1. non-crystalline SnO₂-Ga₂O₃-WO₃ (molar ratio 78:9.9:12.1): r²SCAN+rVV10 (remark: a learned potential made the glass) mass per unit volume 6.503 g cm⁻³, modulus of elasticity 122 GPa, mean coordination of the cations 5.67, average bond length 2.024 Å, formation energy relative to the pure elements -1.84 eV atom⁻¹
2. non-crystalline Se₅₅Ge₃₃As₁₂: r²SCAN+rVV10 (remark: a learned potential made the glass) mass per unit volume 4.436 g cm⁻³, modulus of elasticity 20.7 GPa, mean coordination number 2.77, average bond length 2.415 Å, formation energy relative to the pure elements -0.140 eV atom⁻¹
3. non-crystalline Si₀.₅₈Mg₀.₄₂O₀.₇₇N₀.₅₄: r²SCAN with HSE06's shift (remark: a learned potential made the glass) calculated Tauc gap 4.94 eV, optical constant n at 633 nm 1.782
4. non-crystalline In₂O₃-HfO₂-SiO₂ (molar ratio 41.8:34:24.1): r²SCAN+rVV10 (remark: a learned potential made the glass) mass per unit volume 6.681 g cm⁻³, modulus of elasticity 99.7 GPa, mean coordination of the cations 5.41, average bond length 2.067 Å, formation energy relative to the pure elements -2.50 eV atom⁻¹
5. non-crystalline Y₂O₃-TiO₂ (molar ratio 53.8:46.2): r²SCAN with HSE06's shift (remark: a learned potential made the glass) calculated Tauc gap 4.67 eV, optical constant n at 633 nm 2.073
6. non-crystalline C₇H₃₄Si₅₉ (2.000 g/cm3): r2SCAN meta-GGA (remark: a learned potential made the glass) DC dielectric constant 12.9
7. amorphous H30B29N21Si20 at 1.978 g/cm³: r2SCAN meta-GGA (remark: a learned potential made the glass) DC dielectric constant 8.28
8. amorphous Al57Y33Hf10 oxynitride with 39% N: r²SCAN+rVV10 (remark: a learned potential made the glass) mass per unit volume 4.638 g cm⁻³, modulus of elasticity 138 GPa, mean coordination of the cations 4.85, average bond length 2.073 Å, formation energy relative to the pure elements -2.67 eV atom⁻¹
9. amorphous Sr55Si23Al22 oxide: HSE06 hybrid DFT (remark: a learned potential made the glass) calculated Eg (with band tails) 4.78 eV
10. non-crystalline B₂O₃-K₂O-SiO₂-Al₂O₃ (molar ratio 32:24.6:36.1:7.4): r²SCAN with HSE06's shift (remark: a learned potential made the glass) calculated Tauc gap 6.57 eV, optical constant n at 633 nm 1.470
11. amorphous Al43Hf29Zr28 oxynitride with 21% N: r2SCAN meta-GGA (remark: a learned potential made the glass) DC dielectric constant 18.7
12. amorphous Sn55In19Zr18Al8 oxide: r²SCAN+rVV10 (remark: a learned potential made the glass) mass per unit volume 6.230 g cm⁻³, modulus of elasticity 126 GPa, mean coordination of the cations 5.85, average bond length 2.076 Å, formation energy relative to the pure elements -2.21 eV atom⁻¹
13. non-crystalline Ge₃₆Te₃₅As₂₉: r²SCAN with HSE06's shift (remark: a learned potential made the glass) optical constant n at 1550 nm 4.447
14. non-crystalline TiO₂-GeO₂-SiO₂ (molar ratio 73:18:9): r2SCAN meta-GGA (remark: a learned potential made the glass) DC dielectric constant 20.8
15. amorphous As31Sb29Se40: r²SCAN with HSE06's shift (remark: a learned potential made the glass; this method failed a lab check: Tauc gap, between like materials) calculated Tauc gap 1.05 eV
16. non-crystalline H₈N₂₂Si₇₀ (2.144 g/cm3): r²SCAN+rVV10 (remark: a learned potential made the glass) modulus of elasticity 100 GPa, mean coordination number 3.68, average bond length 2.147 Å, formation energy relative to the pure elements -0.151 eV atom⁻¹, pressure -3.6 GPa
17. amorphous Sn56Mg24W20 oxide: r²SCAN+rVV10 (remark: a learned potential made the glass) mass per unit volume 5.994 g cm⁻³, modulus of elasticity 96.9 GPa, mean coordination of the cations 5.52, average bond length 2.014 Å, formation energy relative to the pure elements -2.08 eV atom⁻¹
18. non-crystalline C₃₅N₃₆Si₂₉ (2.783 g/cm3): r²SCAN+rVV10 (remark: a learned potential made the glass) modulus of elasticity 248 GPa, mean coordination number 3.30, average bond length 1.674 Å, formation energy relative to the pure elements -0.339 eV atom⁻¹, pressure -3.1 GPa
19. a-Co₅₆B₂₄Zr₂₀: r2SCAN meta-GGA (remark: a learned potential made the glass) mass per unit volume 7.659 g cm⁻³, mean coordination number 11.6, average bond length 2.525 Å, formation energy relative to the pure elements -0.169 eV atom⁻¹
20. non-crystalline Te₅₃Sb₂₄As₂₃: a learned potential density (d) 5.773 g cm⁻³, number density 30.48 atoms/nm³, mean coordination number 2.947
21. amorphous Sb24Ge6Te70: a learned potential density (d) 5.935 g cm⁻³, number density 29.08 atoms/nm³, mean coordination number 3.019
22. non-crystalline HfO₂-Al₂O₃-ZrO₂ (molar ratio 80.9:6.4:12.8): r²SCAN with HSE06's shift (remark: a learned potential made the glass) calculated Tauc gap 5.40 eV, optical constant n at 633 nm 2.085
23. non-crystalline Al₂O₃-SiO₂-B₂O₃-CaO (molar ratio 30.2:36:13.7:20.1): r2SCAN meta-GGA (remark: a learned potential made the glass) DC dielectric constant 6.48
24. amorphous Ge21As13Te45Se21: r²SCAN with HSE06's shift (remark: a learned potential made the glass) optical constant n at 1550 nm 3.678